Calculated properties

compound & system & theory & remark & result \\
\hline
initially unpassivated RuAl(110) with sulfur adsorbed to an areal density of 4.0 atoms/nm² & 1.00 nm² supercell & r2SCAN+rVV10 & from a provisional projection; r2SCAN+rVV10's magnetism here may be an artefact & mean S-Ru ICOHP (added S bonded to 1 Al and 2 Ru) -3.45 eV; mean S-Ru bond order ICOBI (added S bonded to 1 Al and 2 Ru) 0.59; mean S-Al ICOHP (added S bonded to 1 Al and 2 Ru) -4.03 eV; mean S-Al bond order ICOBI (added S bonded to 1 Al and 2 Ru) 0.53 \\
bare Ru(0001) following sulfur adsorption, 5.3 × 10¹⁴ cm⁻² S added & 0.76 nm² supercell & r2SCAN+rVV10 & from a provisional projection & avg. S-Ru ICOHP (fcc hollow, added S bonded to 3 Ru) -3.18 eV; ICOBI_avg(S–Ru) for fcc-hollow S adatoms each bound to 3 Ru 0.55 \\